At the r2SCAN+rVV10 level, vanadium dioxide fluoride in Pnma shows an electric field gradient Vzz at V of -1.28 ×10²¹ V/m², a quadrupole asymmetry parameter for vanadium of 0.55, an absolute value of the nuclear quadrupole coupling constant of vanadium of 1.61 MHz, a highest NQR transition frequency for V of 0.334 MHz, an electric field gradient Vzz at F of -7.09 ×10²¹ V/m² and a quadrupole asymmetry parameter for fluorine of 0.85.